InNa4S8ScY2 in C2/m, monoclinic, biaxial ε∥ = +3%, (100) plane; HSE; theoretical minimum vertical band gap: 2.137 eV; median of the optical transition energies: 6.704 eV
Fe4Ga3Ge in P4/mmm; PET-OMat-S (machine-learned potential); lowest zone-centre optic mode frequency (negative when imaginary): 80.98 cm⁻¹